Computed values

Ba₃LaMo₃O₁₂ in #2
functional: r2SCAN+U
largest local moment: 1.60 μ_B
energy gain of the FM state over the most stable alternative spin configuration: -28 meV per magnetic atom

Ni₃GeS₅ in #166
functional: r2SCAN+rVV10
remark: the magnetic order is undecided
largest local moment: 1.36 μ_B
net magnetization: 0.00 T

MnAs2Te4 in R-3m
functional: r2SCAN+rVV10
largest local moment: 4.04 μ_B
net magnetization: 0.00 T
energy gain of the FM state over the most stable alternative spin configuration: -372 meV per magnetic atom

Cr₃WO₆ in #148
functional: r2SCAN+U
largest local moment: 2.48 μ_B
net magnetization: 0.00 T
energy gain of the FM state over the most stable alternative spin configuration: -85 meV per magnetic atom

CuZn2O3 in P63/mmc
functional: r2SCAN
remark: the magnetic order is undecided
largest local moment: 0.65 μ_B
net magnetization: 0.17 T
absolute value of the spin polarization at E_F: 100 %
energy gain of the FM state over the most stable alternative spin configuration: 1 meV per magnetic atom

V2O3 in Pbcn
functional: r2SCAN+U
remark: the magnetic order is undecided
largest local moment: 1.55 μ_B
net magnetization: 0.95 T
energy gain of the FM state over the most stable alternative spin configuration: 0.0 meV per magnetic atom
expt.: V2O3 (monoclinic, C2/c): ordered moment = 1.25 μB (for V, antiferromagnetic phase)

CuFe(CO₃)₂ in #2
functional: r2SCAN+U+rVV10
largest local moment: 3.47 μ_B
net magnetization: 0.00 T
energy gain of the FM state over the most stable alternative spin configuration: -9 meV per magnetic atom

Co₃AsP in #11
functional: r2SCAN+rVV10
largest local moment: 0.40 μ_B
net magnetization: 0.03 T
absolute value of the spin polarization at E_F: 15 %

Fe₃TiO₆ in #1
functional: r2SCAN+U
largest local moment: 3.91 μ_B
net magnetization: 0.45 T
energy gain of the FM state over the most stable alternative spin configuration: -126 meV per magnetic atom

Cr₂Ru₃Al in #164
functional: PBEsol
largest local moment: 1.42 μ_B
net magnetization: 0.00 T
absolute value of the spin polarization at E_F: 0.00 %
energy gain of the FM state over the most stable alternative spin configuration: -9 meV per magnetic atom

Fe3O4 in P21/m
functional: r2SCAN+U
largest local moment: 3.96 μ_B
net magnetization: 0.00 T
energy gain of the FM state over the most stable alternative spin configuration: -171.1 meV per magnetic atom
expt.: Fe3O4 (Fd-3m): ordered moment = 4 μB (powder, for Fe, 298 K, A (tetrahedral) site, room temperature uncertain), saturation magnetisation = 0.603 T (bulk value)

CaV₆Tc₄O₂₄ in #148
functional: HSE06
largest local moment: 1.64 μ_B
net magnetization: 0.00 T
energy gain of the FM state over the most stable alternative spin configuration: -46 meV per magnetic atom

Li2MgMn2O6 in C2221
functional: r2SCAN
remark: the magnetic order is undecided
largest local moment: 2.52 μ_B
net magnetization: 0.00 T
energy gain of the FM state over the most stable alternative spin configuration: -0.2 meV per magnetic atom

Tl2MnF6 in F-43m
functional: HSE06
largest local moment: 4.25 μ_B
net magnetization: 0.00 T
energy gain of the FM state over the most stable alternative spin configuration: -16 meV per magnetic atom

SrLa2CoO6 in Pna21
functional: r2SCAN+U
remark: the magnetic order is undecided
largest local moment: 2.99 μ_B
net magnetization: 0.36 T
energy gain of the FM state over the most stable alternative spin configuration: 0.0 meV per magnetic atom

LaNiInRuO₆ in #2
functional: r2SCAN+U
largest local moment: 1.64 μ_B
net magnetization: 0.00 T
energy gain of the FM state over the most stable alternative spin configuration: -28 meV per magnetic atom